Crystal  Symmetry  Functional  Remark  Formation energy [eV per atom]
LiSc2AuO2Te2  P-4m2  r²SCAN  -  -2.00
AgLu2AsSe2  I-4m2  DFT-LDA  doubtful: it includes the strain energy of another functional's geometry  -0.88
BiSbTe3  P2/m  MACE-MPA-0+D3(BJ) (machine-learned potential)  -  -0.20
Sc3Ru2Pt  P4/mmm  HSE  -  -1.02
Ga6N5As  P31m  r²SCAN  -  -0.46
LaGaSe2  Pmn21  AM05  -  -1.37
Co2Al2Ge  P-3m1  rMS-RPBEl  -  -0.41
SrPbWMoO8  I-4  BEEF-vdW  -  -2.34
BaMgHg2Al2  P-3m1  DFT-LDA  -  -0.37
Ta2W2Mo  I4mm  TM  -  -0.13
AgSn2  Pnnm  DFT-LDA  doubtful: it includes the strain energy of another functional's geometry  0.07
Co5Si  Cmmm  r²SCAN  doubtful  -0.11
In4BAs4Sb  R3m  GGA-PBEsol  -  0.01
Ge2S2SeTe  P3m1  r2SCAN+rVV10  -  -0.16
Hf4GeSi  I422  GGA-PBEsol  -  -0.75
Cu3Ir4Pb2  P-3m1  rVV10  -  0.40
Sr2CdAs2  Cmc21  r²SCAN  -  -1.16
ZnAl2Se4  I-42m  MS2  doubtful: it includes the strain energy of another functional's geometry  -0.88
CaPb4Se3S2  Cm  DFT-LDA  doubtful: it includes the strain energy of another functional's geometry  -0.87
ZnSiPBi  I212121  HSE  -  0.00
Al2CO  R-3m  GGA-PBEsol  -  -1.32
Ca2PbSe3  P-3m1  r²SCAN  -  -1.76
HfVGe2  Imm2  MS-PBEl  doubtful: the cell isn't fully relaxed  -0.16
Sc2C  P63mc  HSE  doubtful: it includes the strain energy of another functional's geometry  -0.59
ZrSeS4  P2/m  optB88-vdW  -  -0.92
Ga5AlP4Sb2  Pmm2  DFT-LDA  doubtful: it includes the strain energy of another functional's geometry  -0.29
Sc2InS  R3m  r²SCAN  -  -1.31
Cu2ZnSiSe2Te2  Fmm2  r²SCAN  -  -0.33
Mg3Mn2HgS6  P3m1  r²SCAN  not the ground state  -1.23
Sn6S3SeTe2  C2/m  GGA-PBEsol  -  -0.39
Ti2CP  P63/mmc  LAK  -  -1.05
ZrHfAlC  P-3m1  BEEF-vdW  -  -0.70